Ni at the Ir(111)/TiN(111) coincidence interface with N-terminated TiN, one solute atom per 1.02 nm², with TiN strained 0.8% and 0.8% to fit a 16:13 surface-cell match at 13.9° rotation by r2SCAN (remark: not checked against measurements; an idealized interface, with no sites tried inside the TiN) => free-surface segregation energy from a substitutional site in bulk Ir (negative if bound) (solute on the TiN fracture surface) -0.10 eV
fcc Ir Σ5 (001) twist grain boundary containing Mo, areal solute density 1/0.74 nm⁻² by r2SCAN (remark: not checked against measurements) => free-surface segregation energy from a substitutional site in bulk Ir (negative if bound) (solute at its most stable site on either fracture surface) -0.32 eV